Computed values

formula; symmetry; functional; VB1–VB2 splitting in the spin channel of the VBM [eV]
Ag2NpO4; No. 12; r2SCAN; 0.02
NaPuSn2Te4; No. 10; r2SCAN+rVV10; 0.16